Calculated properties

compound, space group, case, method, remark, result
the gas-phase protolysis Ti(CH3)Cl3 + H2O2 → Ti(OOH)Cl3 + CH4, -, -, ωB97M-V//ωB97X-D3(BJ), this method missed its lab check on transition metals' reaction enthalpies, "molar reaction enthalpy Δ_rH at T = 298 K -159.4 kJ/mol; reaction Gibbs free energy (T = 100 °C, p = 1 bar) -149.6 kJ/mol; reaction Gibbs free energy (T = 200 °C, p = 1 bar) -146.7 kJ/mol; reaction Gibbs free energy (T = 300 °C, p = 1 bar) -143.7 kJ/mol; reaction Gibbs free energy (T = 400 °C, p = 1 bar) -140.6 kJ/mol"
zinc-blende InP, F-43m, "silicon-on-phosphorus substitution, charge 0, spin 1/2, about Cs symmetry, nucleus: In with 3 P at 2.54 to 2.56 Å and 1 Si at 2.65 Å, 2.65 Å from the atom with the most spin", r²SCAN on HSE06 geometries, sensitive to the k-mesh, atomic spin population (Voronoi partitioning) 0.064 electrons
the aqueous cleavage of the Si-C bond of SiF3-CH2Si(OH)3 (a cluster model of SiC or SiCO) by HF, -, "3 further explicit waters, etchant at 1 mol/L, associative path", PBE0-D3(BJ)/SMD//B3LYP-D4, this method missed its lab check, "free energy of the pre-reaction complex with respect to the isolated reactants at 25 °C 16.6 kJ/mol; relative Gibbs energy of TS1 (Si-F bond forming and H transfer, 25 °C, separated reactants taken as zero) 32.9 kJ/mol; Gibbs free energy change for forming the intermediate adduct from the separated reactants at 25 °C 13.5 kJ/mol; free-energy barrier height of TS2 vs. free reactants (Si–O made, Si–C broken, H transferred), 25 °C 131.5 kJ/mol; ΔG(separated reactants → product complex) at 25 °C -70.8 kJ/mol"
InGaZnO4, P2/m, "tungsten-on-indium substitution next to a magnesium-on-zinc substitution, Ga and Zn ordered in rows, charge +1, spin 1, on the In site with 6 O at a mean 2.19 Å, about C1 symmetry, nucleus: W with 6 O at 2.02 to 2.12 Å, part of the defect and with the most spin", DD-PBE0 on HSE06 geometries, sensitive to the k-mesh, atomic spin population (Voronoi partitioning) 1.534 electrons
TiN(100) (clean surface), -, "C atom (bonded to H, 2 C and Ru; one of 5 alike) of intact adsorbed RuCpEt(CO)2, coverage 0.86 per nm²", r²SCAN+rVV10, -, "d(C–H) 1.08 angstrom; d_C-C 1.42 angstrom; d(C–Ru) 2.31 angstrom; height along the surface normal, measured from the adsorbate-free slab's topmost heavy atom 4.6 angstrom"
"O vacancy with one H inside, in amorphous InSnO (cation ratio In:Sn = 9:1)", -, mean over sites, HSE06 + transition-state theory with r²SCAN prefactors, a learned potential made the glass; not checked against measurements; in r2SCAN it would probably ionise first at most sites, "log10 hopping rate [s⁻¹], metal-bound H to OH, lowest-E_a hop, charge state +1, 100 °C -3.8; log10 hopping rate [s⁻¹], metal-bound H to OH, lowest-E_a hop, charge state +1, 250 °C 1.0; log10 hopping rate [s⁻¹], metal-bound H to OH, lowest-E_a hop, charge state +1, 400 °C 3.7"
rutile TiO2, P42/mnm, "Al on Ti's site next to Mg on Ti's site, charge 0, spin 1/2, about C1 symmetry, nucleus: Ti with 6 O at 1.79 to 2.23 Å, 2.23 Å from the atom with the most spin", PBEsol on HSE06 geometries, "a lower, rearranged state exists", ⁴⁷Ti isotropic hyperfine coupling constant 0.77 MHz; dipolar hyperfine constant T for ⁴⁷Ti (A∥ = a_iso + 2T) -0.10 MHz; quadrupole coupling constant eQV_zz/h for titanium-47 -43.4 MHz; atomic spin population (Voronoi partitioning) -0.004 electrons
H-covered Si(111), -, "neutral Te atom on Si's site, 1.15 nm² cell", r²SCAN+rVV10, -, "⟨d(Te–host)⟩ for the bonds of Te in the top atomic layer 2.64 angstrom; average Te bond length to host neighbours, 4th atomic layer 2.67 angstrom; mean length of the Te atom's bonds to the host (in the eighth atomic layer) 2.65 Å; mean nearest-neighbour Te–host distance in the top atomic layer at a site bared of its H 2.60 angstrom"
alpha-Al2O3, R-3c, "hydrogen-on-oxygen substitution, charge -2, 1 unpaired electron, H relaxed off the site, like an interstitial beside a vacancy, no free-carrier scattering, 1e20 defects/cm³", r²SCAN + T-matrix and Boltzmann transport, this method missed its lab check on dopants that give free carriers; the defect's scattering is probably a little low; leaves out scattering by the defect's spin or reorientation, ⟨τ_ph-def⁻¹⟩ at 2 THz 4.9 ns⁻¹; ⟨τ_ph-def⁻¹⟩ at 3 THz 41 ns⁻¹; ⟨τ_ph-def⁻¹⟩ at 4 THz 280 ns⁻¹; ⟨τ_ph-def⁻¹⟩ at 6 THz 200 ns⁻¹; ⟨τ_ph-def⁻¹⟩ at 8 THz 190 ns⁻¹; ⟨τ_ph-def⁻¹⟩ at 12 THz 210 ns⁻¹
amorphous oxide with a metal composition of In:Ga:Zn = 5:1:6, -, "In atom (with a share of the trapped electrons; neighbours O at 2.14, 2.19, 2.23 and 2.35 Å; nearest metal Zn at 2.53 Å; 2.51 Å from the defect) at interstitial H (charge -1; as a hydroxyl; nearest metals Zn at 2.3 Å, Zn at 2.4 Å, Zn at 2.5 Å, In at 2.5 Å and Zn at 2.8 Å)", HSE06 ΔSCF on r²SCAN geometries, "not checked against measurements; a learned potential made the glass; it may ionize in a larger cell; metals trap two of the electrons, and in HSE06 such forms are almost never as stable as charge +1; without the cell's charged background, about 0.2 eV higher per unit of positive charge", In 3d XPS binding energy shift vs. the mean over In atoms in the defect-free film -0.46 eV
adsorbate-free (111) surface of CoSi2 with Si/Co/Si as its top three atomic layers, -, "Hf atom (in HfI3; bonded to 3 I, and to 4 Si and 3 Co of the surface) of reacted HfI4 (split into HfI3 (on Co and Si) and I (on Co and Si)), coverage 0.91 per nm²", r²SCAN ΔSCF on r²SCAN+rVV10 geometries, "its lab check passed, but had no case like this; its calibration, in a metal, may not carry over; other products may be lower; less sure for a transition metal in a compound", "Hf 4f7/2 BE (vs. E_F, one-point calibration to experiment) 15.45 eV"
4H-SiC, -, "silicon vacancy next to antisite carbon on the silicon sublattice, on the hexagonal site of Si and the quasi-cubic site of Si, net spin 3 μB at charge -1 and 2 μB at charge -2", DFT-r2SCAN, "the spin is unsure; from an extrapolated curve; such barriers missed their lab check, and real ones can be far lower", "electron capture barrier E_b (classical, CCD, initial charge state q = -1) 0.11 eV"
an extra Rh atom in amorphous La2O3, -, "charge +2, mean over cells' lowest sites", DFT-r2SCAN, a learned potential made the glass, Rh Bader charge 0.78 e; spin moment of the whole cell (N↑ − N↓) 1 μ_B
amorphous SiOCN with 11% H (modelled as Si40O40N18C10H14), -, "reaction Si-O + HBr → Si-Br + H-O of one molecule with one Si-O bond, at one 1.64 Å bond picked as typical, with the attacked Si bonded to 2 O and 2 C, and the leaving O to 2 Si at an angle of 120° to the bond", r²SCAN+rVV10, the glass is a bond-switching model, zero-point energy correction to the pre-reaction complex energy (relative to the free gas and the empty glass) 0.07 eV; ΔE_ZPE for the reaction (starting from the free gas and the empty glass) 0.16 eV
OsAl, Pm-3m, "Au migration by the vacancy mechanism, on Al's site, paired with a vacancy of Al", PBEsol on r²SCAN geometries, "the same calculation in r2SCAN missed its lab check; a lower, disordered structure isn't counted; an upper bound", Q at fixed vacancy concentration 3.74 eV
amorphous In-Ga oxide (In:Ga = 2:1), -, "O atom (bonded to 2 In and 2 Ga; 3.88 Å from the defect) at an O vacancy (charge 0; the missing O was bonded to 3 In; nearest metals In at 1.6 Å, In at 1.9 Å, In at 2.3 Å, In at 3.3 Å and In at 3.5 Å)", LAK on r²SCAN geometries, such values missed their lab check; a learned potential made the glass, ¹⁷O NMR quadrupolar coupling parameter C_Q -1.19 MHz
the product complex of the gas-phase ligand exchange TiHF3 + AlH3 → TiH2F2 + AlH2F, -, singlet, ωB97X-D3(BJ), -, Ti–F distance (bond broken in the reaction) 2.00 angstrom; MBO(Ti–F) for the bond broken during the reaction 0.38; Al–H distance (bond broken in the reaction) 3.90 angstrom; MBO(Al–H) for the bond broken during the reaction 0.00; Ti-H bond distance (bond that forms during the reaction) 1.65 angstrom; bond order (Mayer) of the Ti–H bond formed on going from reactants to products 0.95
monoclinic ZrO2, P21/c, "N on O's site next to Sr on Zr's site, charge +2, spin 1/2, on the O site with 3 Zr at a mean 2.09 Å, about C1 symmetry, nucleus: O with 4 Zr at 2.13 to 2.28 Å, 2.55 Å from the atom with the most spin", PBEsol on HSE06 geometries, -, isotropic hyperfine parameter a for ¹⁷O -9.04 MHz; A_dip(¹⁷O) (A∥ = A_iso + 2A_dip) -3.65 MHz; ¹⁷O quadrupole coupling constant -1.06 MHz; atomic spin population (Voronoi partitioning) 0.023 electrons
isolated Sb adatom on Pd(100), -, -, r²SCAN+rVV10, not checked against measurements; the slab's magnetism may be an artefact, energy of adsorption from the free atom (negative for stable adsorption) -5.334 eV
Ga-Zn-O in the amorphous phase (Ga:Zn at. ratio 2:1), -, "O atom (bonded to 2 Ga and 1 Zn at 1.80 to 1.99 Å), defect-free, quenched sample 6", r²SCAN with semicore states, such values missed their lab check; a learned potential made the glass, ¹⁷O NMR quadrupolar coupling parameter C_Q 4.66 MHz
gaseous TeH(NHtBu), -, name: (tert-butylamido)hydridotellurium, B2GP-PLYP-D3(BJ)//ωB97X-D3(BJ), not checked against measurements; the ion is at best metastable, AIE 7.43 eV
TiSi, Pnma, silver interstitial defect, PBEsol on r²SCAN geometries, not checked against measurements; it pushes an atom of Si off its site, heat of solution of Ag from bulk silver 4.99 eV
CH3CH2I adsorbed on the Mo(110) surface with 2.3 preadsorbed Cp ligands per nm², -, 1.75 nm² cell, rev-vdW-DF2, -, Bader charge on the adsorbate (net) -0.24 e; adsorption-induced work function change -0.07 eV; highest harmonic wavenumber of the adsorbate 3048 cm^-1
gaseous CBr2I2, -, name: dibromodiiodomethane, G0W0@ωB97X-D3(BJ)//ωB97X-D3(BJ), -, "binding energy of occupied level 1 counted down from the HOMO, degenerate levels counted once 9.5 eV; binding energy of occupied level 2 counted down from the HOMO, degenerate levels counted once 9.7 eV; binding energy of occupied level 3 counted down from the HOMO, degenerate levels counted once 9.9 eV; binding energy of occupied level 4 counted down from the HOMO, degenerate levels counted once 10.5 eV; binding energy of occupied level 5 counted down from the HOMO, degenerate levels counted once 10.6 eV; binding energy of occupied level 6 counted down from the HOMO, degenerate levels counted once 10.8 eV"